Simulation summary

Sc3SbIn2F14 (Imm2) (at 15 GPa) was studied in CHGNet 0.3.0 (machine-learned potential), where its volume equals 13.2 Å3/atom.
Within HSE06, trigonal ordered WSe<sub>1.2</sub>Te<sub>0.8</sub> (P-3m1) is found to have a theoretical E<sub>g</sub> of 0.00 eV.
rhombohedral ordered W<sub>0.5</sub>Mo<sub>0.5</sub>O<sub>3</sub> (R3m) ((0001) plane strained biaxially by -1%) was studied in vdW-DF-C09, where its m<sub>e</sub>* equals 0.79 m0.
Within PBEsol, cubic PbZrO3 (Pm-3m) (remark: doubtful) is found to have a m<sub>h</sub>* (harmonic average over directions) of 0.454 m0.
Within HSE03, tetragonal ordered Cd<sub>0.5</sub>Hg<sub>0.5</sub>Te (P4/mmm) is found to have a DOS within ~0.2 eV of E<sub>F</sub> of 0.401 states/eV per atom and an average electron speed at the Fermi level of 6.779 10⁵ m/s.
Within M06-SX, α-Sb<sub>2</sub>Te<sub>3</sub> is found to have a theoretical E<sub>g</sub>^dir of 0.534 eV.
Within PET-OMat-S (machine-learned potential), monoclinic Al<sub>3</sub>CoW<sub>4</sub> (Cm) (remark: without LO-TO splitting) is found to have a highest phonon wavenumber at q = 0 (without LO–TO splitting) of 358 cm⁻¹.
tetragonal ordered Cs<sub>1.5</sub>Rb<sub>0.5</sub>O (P-4m2) was studied in SevenNet-l3i5 (machine-learned potential), where its lowest q = 0 optical phonon frequency ν<sub>opt</sub> (minus sign if imaginary) equals -38.30 cm⁻¹.
Within PBEsol, orthorhombic Fe<sub>3</sub>MnNiPd<sub>3</sub> (Pmm2) (under 2 GPa) is found to have a theoretical E<sub>g</sub> of 0.00 eV.
BaBi (P63/mmc) was studied in PBEsol, where its formation energy from the elements equals -0.89 eV atom⁻¹.
Hf2Mn4Al3 (P-3m1) (spins ferromagnetic) was studied in PBEsol, where its formation energy from the elements equals -0.26 eV atom⁻¹.
Within BEEF-vdW, orthorhombic Ag<sub>8</sub>Ti<sub>5</sub>V (Cmmm) ((001) plane strained biaxially by +2.4%) (remark: not the ground state) is found to have a DOS within ~0.4 eV of E<sub>F</sub> of 0.783 states/eV per atom, a spin polarisation near the Fermi level of 13.11 % and a maximum spin magnetic moment on a single atom of 2.245 μ_B.
Within r2SCAN, monoclinic CSi<sub>7</sub>Sn<sub>4</sub> (Pm) ((010) plane strained biaxially by +1%) is found to have a length of lattice vector a of 7.040 Å, a unit-cell parameter b of 3.951 Å, a unit cell dimension c of 9.798 Å, a density ρ of 4.165 g/cm³, an average nearest-neighbor distance of 2.332 Å and a shortest C–X distance (X in the first shell) of 1.930 Å.
Within PBEsol, SrMgCu2As2 (P-3m1) (remark: doubtful: the gap is so narrow that the bands may be crossed or inverted) is found to have a theoretical E<sub>g</sub>^dir of 0.133 eV.
Within rev-vdW-DF2, MnPtFe6 (P-6m2) is found to have a magnetic moment of 2.47 μ_B/atom.
Within PBEsol, tetragonal Ge<sub>4</sub>N<sub>8</sub>PbSi (I-4) (+1.6% [001] uniaxial strain, lateral dimensions fixed) is found to have a strain-induced change in total energy of 1.822 meV per atom and a uniaxial stress (tension positive) of 3.727 GPa.